HSE06 predicts that the MgCd2SSe2(100) surface (space group Cmc21) (t_film = 18.9 Å) has an IP of 6.76 eV. r2SCAN+SOC predicts that a neutral Ca interstitial in Ca2SnBiO6 (space group R3) (30-atom cell, from the pure elements) has a formation energy E_f of -3.28 eV. MACE-MPA-0 (machine-learned potential) predicts that NaAg2InCl6 (space group R3) has an elastic stiffness coefficient c44 of 4.77 GPa and a Poisson's ratio (Hill) of 0.391. r2SCAN+rVV10 gives Ba2Mg4AgAuSi2 (space group Amm2) (remark: doubtful: it includes the strain energy of another functional's geometry) an alloy formation enthalpy from the I4mm parent compounds BaMg2AuSi and BaMg2AgSi of -0.125 meV atom⁻¹. HSE06 gives La3AlO (space group Pm-3m) a computed Eg of 0.00 eV. HSE06 gives the FrK2As(110) surface (space group Fm-3m) (t_film = 8.8 Å) an IP of 2.56 eV. PBEsol gives the TiPdNiSn(110) surface (space group F-43m) (t_film = 8.8 Å) an electron work function of 4.46 eV. r2SCAN gives the (311) surface of NiSi2 (space group Fm-3m) (19.5 Å film) a surface energy γ of 1.41 J m-2. HSE06 gives Si substituting for Ge in BaNiGe (space group Pnma) (1 in 8) a substitution energy of 0.08 eV. HSE06+D3(BJ) gives a Ga atom occupying a Sn lattice site in SnH2F2 (space group P21) (site fraction 1/6) (remark: doubtful) a computed widest DOS gap near the Fermi level EF of 2.093 eV. PBEsol predicts that a neutral Sb monovacancy in Ca2Au2AsSb (space group P3m1) (24-site supercell) has a density of states within about 0.4 eV of the Fermi energy of 0.147 states/eV per atom. PBEsol gives a neutral vanadium monovacancy in V3Pd4 (space group P6/mmm) (28-atom supercell, Pd-rich conditions) a formation energy E_f of 1.20 eV. HSE06 gives the Fr2ScAgCl6(110) surface (space group Fm-3m) (t_film = 14.7 Å) a surface energy γ of 0.17 J m-2. PBEsol predicts that the (10-11) surface of Mn3Sb2 (space group R-3m) (4.5 Å film) (remark: doubtful) has a density of states within about 0.2 eV of the Fermi energy of 0.774 states/eV per atom, a spin polarization P close to the Fermi level of -23.62 % and a maximum site-projected spin moment of 3.062 μB. PET-OMat-S (machine-learned potential) gives a B atom occupying a Si lattice site (site 1 of 7) in SnSi13 (space group Imm2) (site fraction 1/26) a substitution energy of 0.60 eV. r2SCAN+SOC predicts that Ga substituting for In (next to 2 In, 6 La and 4 Rh) in La2Rh2In3 (space group C2/m) (8.33% Ga) has a density of states within about 0.4 eV of the Fermi energy of 0.605 states/eV per atom.